According to HSE06, olivine-type Mg2GeSe4 has a calculated least direct gap of 2.55 eV and a calculated band gap with spin-orbit coupling of 2.30 eV. As measured, it has a band gap of 2.02 eV (orthorhombic, single crystal).
According to HSE06, monoclinic ScTa2O5N (space group P21/c) has a calculated least direct gap of 3.81 eV, a density of 8.61 g/cm³ and an energy above competing phases of 26 meV/atom.
At the HSE06 level, orthorhombic K2As3 (space group Fddd) shows a calculated least direct gap of 1.19 eV and a calculated band gap with spin-orbit coupling of 1.18 eV.
At the HSE06 level, monoclinic HgW2Se2S2 (space group Pm) shows a calculated least direct gap of 0.58 eV and a calculated band gap with spin-orbit coupling of 0.55 eV.